Task: estimate the DFT (r2SCAN) result for BaCaGdSbO<sub>6</sub> in C2/c, No. 15.
Answer: abs(m<sub>spin</sub>) on Gd (SOC) 6.80 μ_B

Q: What does r2SCAN+U give for RbPbMoF<sub>6</sub> in Imma, No. 74?
A: The abs(m<sub>spin</sub>) on Mo (SOC) is 1.71 μ_B and the total spin moment (SOC included) is 3.00 μB per formula unit.

Task: estimate the DFT (r2SCAN) result for Na<sub>2</sub>U<sub>2</sub>VS<sub>6</sub> in C2/m, No. 12.
Answer: abs(m<sub>spin</sub>) on U (SOC) 1.87 μ_B, abs(m<sub>spin</sub>) on V (SOC) 2.27 μ_B and total spin moment (SOC included) 6.77 μB per formula unit

Task: estimate the DFT (r2SCAN) result for La<sub>2</sub>FeIr<sub>2</sub> in Immm, No. 71.
Answer: abs(m<sub>spin</sub>) on Fe (SOC) 3.06 μ_B